{"formula": "low-density a-InGaZnO4 (ρ = 5.53 g/cm³)", "case": "In atom (neighbours O at 2.06, 2.08, 2.17 and 2.25 Å; H at 1.88 Å; nearest metal In at 3.09 Å; 1.88 Å from the defect) at an O vacancy holding one H (charge +1; as H on metal; the missing O was bonded to 2 In and 1 Ga; nearest metals In at 2.0 Å, In at 2.2 Å, Ga at 2.9 Å, Ga at 3.1 Å and Zn at 3.2 Å)", "xc": "LAK on r2SCAN geometries", "remark": "such values missed their lab check, which had only other elements; a learned potential made the glass", "¹¹⁵In NQCC (C_Q) [MHz]": 191, "electric field gradient asymmetry parameter": 0.78}
{"formula": "amorphous In-Ga-Zn oxide (In:Ga:Zn = 2:1:1)", "case": "In atom (bonded to 5 O at 2.02 to 2.45 Å), defect-free, quenched sample 7", "xc": "LAK on r2SCAN geometries", "remark": "such values missed their lab check, which had only other elements; a learned potential made the glass", "¹¹⁵In NQCC (C_Q) [MHz]": -232}
{"formula": "a-In–Ga–Zn–O with cation ratio In:Ga:Zn = 10:1:1", "case": "In atom (bonded to 5 O; 3.06 Å from the defect) at interstitial H (charge +1; as a hydroxyl; nearest metals Ga at 2.4 Å, In at 2.6 Å, In at 2.9 Å, In at 3.1 Å and In at 3.3 Å)", "xc": "r2SCAN", "remark": "such values missed their lab check, which had only other elements; a learned potential made the glass; includes a lasting rearrangement of the glass", "¹¹⁵In NQCC (C_Q) [MHz]": -200, "electric field gradient asymmetry parameter": 0.20}
{"formula": "amorphous oxide of In and Zn in the atomic ratio 1:1", "case": "In atom (bonded to 5 O; 3.91 Å from the defect) at an O vacancy (charge 0; the missing O was bonded to 1 In and 3 Zn; nearest metals In at 1.5 Å, Zn at 1.7 Å, Zn at 2.4 Å, Zn at 2.4 Å and In at 3.4 Å)", "xc": "LAK on r2SCAN geometries", "remark": "such values missed their lab check, which had only other elements; a learned potential made the glass", "¹¹⁵In NQCC (C_Q) [MHz]": 261}
{"formula": "a-In–Ga–Zn–O with cation ratio In:Ga:Zn = 3:1:1", "case": "In atom (bonded to 5 O and 1 H; to 6 O without the defect; 1.83 Å from the defect) at an O vacancy holding one H (charge -1; as H on metal; the missing O was bonded to 3 In; nearest metals In at 1.8 Å, In at 2.0 Å, In at 2.5 Å, Zn at 2.6 Å and In at 3.6 Å)", "xc": "HSE06 on r2SCAN geometries", "remark": "such values missed their lab check, which had only other elements; a learned potential made the glass; metals trap two of the electrons, and in HSE06 such forms are almost never as stable as charge +1", "¹¹⁵In NQCC (C_Q) [MHz]": 135}
{"formula": "a-In–Ga–Zn–O with cation ratio In:Ga:Zn = 5:1:3", "case": "In atom (bonded to 5 O; 2.07 Å from the defect) at an O vacancy holding one H (charge +1; as H on metal; the missing O was bonded to 3 In and 1 Zn; nearest metals Zn at 1.6 Å, In at 2.1 Å, In at 2.6 Å, Zn at 3.0 Å and In at 3.0 Å)", "xc": "HSE06 on r2SCAN geometries", "remark": "such values missed their lab check, which had only other elements; a learned potential made the glass; the sign means little, as η is near 1", "¹¹⁵In NQCC (C_Q) [MHz]": -196}
{"formula": "amorphous In-Ga-Zn oxide (In:Ga:Zn = 3:1:2)", "case": "In atom (bonded to 5 O at 2.04 to 2.21 Å), defect-free, quenched sample 6", "xc": "r2SCAN", "remark": "such values missed their lab check, which had only other elements; a learned potential made the glass", "¹¹⁵In NQCC (C_Q) [MHz]": -336, "electric field gradient asymmetry parameter": 0.72}
{"formula": "a-In–Ga–Zn–O with cation ratio In:Ga:Zn = 4:1:1", "case": "In atom (bonded to 6 O at 2.07 to 2.55 Å), defect-free, quenched sample 4", "xc": "r2SCAN", "remark": "such values missed their lab check, which had only other elements; a learned potential made the glass", "¹¹⁵In NQCC (C_Q) [MHz]": -186, "electric field gradient asymmetry parameter": 0.17}
{"formula": "In2O3 in the amorphous state", "case": "In atom (bonded to 5 O at 2.09 to 2.27 Å), defect-free, quenched sample 2", "xc": "r2SCAN", "remark": "such values missed their lab check, which had only other elements; a learned potential made the glass", "¹¹⁵In NQCC (C_Q) [MHz]": 128, "electric field gradient asymmetry parameter": 0.84}
{"formula": "amorphous oxide of In and Zn in the atomic ratio 5:1", "case": "In atom (bonded to 5 O at 2.04 to 2.56 Å), defect-free, quenched sample 1", "xc": "HSE06 on r2SCAN geometries", "remark": "such values missed their lab check, which had only other elements; a learned potential made the glass", "¹¹⁵In NQCC (C_Q) [MHz]": 361}
{"formula": "a-In–Ga–Zn–O with cation ratio In:Ga:Zn = 4:2:3", "case": "In atom (bonded to 5 O and 1 H; to 5 O without the defect; 2.12 Å from the defect) at interstitial H (charge -1; as H on metal; nearest metals In at 1.9 Å, In at 2.1 Å, In at 3.0 Å, Zn at 3.3 Å and Ga at 3.6 Å)", "xc": "r2SCAN", "remark": "such values missed their lab check, which had only other elements; a learned potential made the glass; usually not the lowest form at this charge", "¹¹⁵In NQCC (C_Q) [MHz]": -261, "electric field gradient asymmetry parameter": 0.42}
{"formula": "amorphous oxide of In and Zn in the atomic ratio 1:2", "case": "In atom (bonded to 5 O; 3.07 Å from the defect) at interstitial H (charge -1; as a hydroxyl; nearest metals Zn at 2.4 Å, In at 2.4 Å, In at 2.8 Å, Zn at 3.0 Å and In at 3.0 Å)", "xc": "HSE06 on r2SCAN geometries", "remark": "such values missed their lab check, which had only other elements; a learned potential made the glass; it may ionize in a larger cell; metals trap two of the electrons, and in HSE06 such forms are almost never as stable as charge +1", "¹¹⁵In NQCC (C_Q) [MHz]": -83}
{"formula": "a-In–Ga–Zn–O with cation ratio In:Ga:Zn = 2:2:1", "case": "In atom (bonded to 6 O at 2.07 to 2.48 Å), defect-free, quenched sample 7", "xc": "LAK on r2SCAN geometries", "remark": "such values missed their lab check, which had only other elements; a learned potential made the glass; the sign means little, as η is near 1", "¹¹⁵In NQCC (C_Q) [MHz]": -169}